According to r²SCAN+D3(BJ), a nanosheet of CdCl2 (space group P-4m2, #115) (5-layer) (remark: doubtful: the cell may not be fully relaxed) has a thickness d from the bottommost to the topmost atom of 23.94 angstrom and a mean layer spacing of 5.255 angstrom.
According to r2SCAN meta-GGA, Zn5CdS3O3 (space group P3m1, #156) has a formation enthalpy of -1.13 eV atom⁻¹.
According to PW91, the ordered PbSe0.6Te0.4(100) surface (space group C2/m, #12) (19.4-Å-thick slab) has a VBM depth below vacuum of 4.72 eV.
According to r2SCAN meta-GGA, wurtzite GaP (space group P63mc) (remark: doubtful: it includes the strain energy of another functional's geometry) has a formation enthalpy of -0.51 eV atom⁻¹. In experiments on GaP (sphalerite, F-43m), the formation enthalpy is -24.4 kcal/mol, or -0.529 eV/atom (298 K, dissociation pressure).
At the HSE06@PBE level, a nanosheet of ordered W0.5Mo0.5Se2 (space group Pmmn, #59) (3-layer) shows a VBM depth below vacuum of 5.05 eV.
At the DFT-LDA level, a nanosheet of ZrS2 (space group P6_3/mmc, #194) (4-layer) (remark: doubtful: the gap is so narrow that the bands may be crossed or inverted) shows a calculated Eg^dir of 0.764 eV.
According to GGA-PBE, a phosphorus-on-sulfur substitution (next to 3 Sn) in Sn3MoS8 (space group R-3m, #166) (1/16 substitution) has an energy of substitution of 1.31 eV.
According to DFT-LDA, a magnesium-on-indium substitution in Ag3InO2 (space group R-3m, #166) (1/4 substitution) has a density of states within about 0.4 eV of the Fermi energy of 0.167 states/eV per atom.